First-principles data

Crystal	Space group	Method	Result
GdOAt	No. 129	r2SCAN+rVV10	nearest neighbours (Gd–O) 2.28 Å; nearest neighbours (Gd–At) 3.46 Å
Sr2SnO4 (strontium orthostannate)	No. 64	r²SCAN	nearest neighbours (Sn–O) 2.05 Å; nearest neighbours (Sr–O) 2.41 Å